According to PET-OMat-S (machine-learned potential), LuZrTi2P2 (I4mm, No. 107) has a G_VRH of 80.23 GPa, a Hill Young's modulus EH of 198.4 GPa, a c11 of 199.1 GPa, a c12 of 98.44 GPa, a c13 of 74.86 GPa and a c33 of 233.7 GPa.
According to PET-OMAD-S (machine-learned potential), MgPb4Te4Se (C2/m, No. 12) has a G_VRH of 21.15 GPa, a Hill Young's modulus EH of 54.48 GPa, a highest Γ-point phonon frequency of the simulation cell of 176.8 cm⁻¹, a Poisson's ratio (Voigt–Reuss–Hill average) of 0.288, a polycrystalline longitudinal sound velocity of 3.022 km s⁻¹ and an aggregate shear-wave velocity VS of 1.649 km s⁻¹.
According to MACE-MPA-0 (machine-learned potential), GaAlBP3 (Imm2) has a G_VRH of 42.49 GPa, a Hill Young's modulus EH of 109.7 GPa, a Poisson's ratio (Voigt–Reuss–Hill average) of 0.291, a HV (empirical estimate) of 6.416 GPa, a polycrystalline longitudinal sound velocity of 6.741 km s⁻¹ and an aggregate shear-wave velocity VS of 3.660 km s⁻¹.
At the MACE-MPA-0 (machine-learned potential) level, MgY3O (Pm-3m, No. 221) shows a G_VRH of 41.86 GPa, a Hill Young's modulus EH of 105.4 GPa, a c11 of 112.4 GPa, a c12 of 53.00 GPa, a c44 of 52.70 GPa and a Poisson's ratio (Voigt–Reuss–Hill average) of 0.259.
At the PET-OMat-S+D3(BJ) (machine-learned potential) level, KNa2TlCl4 (P2/m, No. 10) shows a G_VRH of 11.53 GPa, a Hill Young's modulus EH of 29.63 GPa, a Poisson's ratio (Voigt–Reuss–Hill average) of 0.285, a polycrystalline longitudinal sound velocity of 3.370 km s⁻¹, an aggregate shear-wave velocity VS of 1.847 km s⁻¹ and a Debye temperature from elastic wave velocities of 205.7 K.
According to PET-MAD-S 1.6 (machine-learned potential), TaNb2WO6 (R3, No. 146) (remark: doubtful: the cell is unstable against strain in DFT) has a G_VRH of 83.91 GPa, a Hill Young's modulus EH of 224.8 GPa, a c11 of 295.7 GPa, a c12 of 187.3 GPa, a c13 of 188.5 GPa and a c33 of 401.4 GPa.
At the PBEsol level, Cs4I3F (Pm-3m, No. 221) shows a G_VRH of 5.01 GPa, a Hill Young's modulus EH of 13.01 GPa, a highest Γ-point phonon frequency of the simulation cell of 81.38 cm⁻¹, a Poisson's ratio (Voigt–Reuss–Hill average) of 0.300, a polycrystalline longitudinal sound velocity of 2.159 km s⁻¹ and an aggregate shear-wave velocity VS of 1.155 km s⁻¹.
At the PBEsol level, In3Ga3AlAs7 (R3m, No. 160) shows a G_VRH of 33.04 GPa, a Hill Young's modulus EH of 84.15 GPa, a c11 of 110.3 GPa, a c12 of 39.70 GPa, a c13 of 33.66 GPa and a c33 of 123.2 GPa.
At the PET-OMAD-S (machine-learned potential) level, Al3InPAsSb2 (Amm2) shows a G_VRH of 28.95 GPa, a Hill Young's modulus EH of 74.41 GPa, a Poisson's ratio (Voigt–Reuss–Hill average) of 0.285, a HV (empirical estimate) of 4.371 GPa, a polycrystalline longitudinal sound velocity of 4.741 km s⁻¹ and an aggregate shear-wave velocity VS of 2.599 km s⁻¹.
According to EAM (force field), Ta2Pd (P4/nmm, No. 129) has a G_VRH of 54.24 GPa, a Hill Young's modulus EH of 147.5 GPa, a c11 of 217.3 GPa, a c12 of 157.7 GPa, a c13 of 156.2 GPa and a c33 of 207.7 GPa.
At the PET-MAD-S 1.6 (machine-learned potential) level, BaCdGaGe2 (I-4m2, No. 119) (remark: doubtful: it relaxed to a cell whose proportions differ from the given one's by over 8%) shows a G_VRH of 14.40 GPa, a Hill Young's modulus EH of 39.33 GPa, a c11 of 62.58 GPa, a c12 of 38.91 GPa, a c13 of 44.44 GPa and a c33 of 57.95 GPa.
According to PET-OMAD-S (machine-learned potential), Ag2HgSnSSe3 (Cm, No. 8) has a G_VRH of 13.23 GPa, a Hill Young's modulus EH of 36.58 GPa, a Poisson's ratio (Voigt–Reuss–Hill average) of 0.382, a polycrystalline longitudinal sound velocity of 3.316 km s⁻¹, an aggregate shear-wave velocity VS of 1.447 km s⁻¹ and a Debye temperature from elastic wave velocities of 163.4 K.